Simulation summary

DFT (r2SCAN) predicts that Zn4Cd2Te5Se (space group Cm) has a directional harmonic mean hole mass ⟨1/m_h*⟩⁻¹ of 0.265 mₑ, a highest zone-center phonon frequency of the computed cell of 189.3 cm-1 and a ΔH_mix relative to Cd6Te5Se (Cm) and Zn6Te5Se (Cm) of 12.26 meV/atom.